- RaBiO₂(BO₃) (space group P-62c): DFT (r2SCAN) net spin moment 0.0 μ_B/atom
- tin germanide SnGe₉ (space group I-4), (0 0 1) facet: r2SCAN+rVV10 specific surface energy 1.2 J/m²
- Cu4S3 (space group R-3m): DFT (PBEsol) ρ 5.40 g/cm³, energy relative to competing phases 40 meV atom⁻¹, DOS at the Fermi level 0.39 per eV per atom
- Ti4Au5C3 (space group Pmmn): DFT (r2SCAN) ρ 12.02 g/cm³, energy relative to competing phases 39 meV atom⁻¹, cohesive energy of the solid 5.47 eV per atom, DOS at the Fermi level 0.28 per eV per atom